First-principles data

Task: estimate the DFT (r2SCAN) result for Ca₆Ga₇O₁₆ (I4̄3d, no. 220).
Answer: volume 16.0 Å³ per atom

Q: What does DFT (r2SCAN) give for a neutral nitrogen-site vacancy (V(N)) in MgGa₂SnN₄ (Pmn2₁, no. 31) (remark: unsure)?
A: The change of the net moment by a vacancy is 0.00 μB.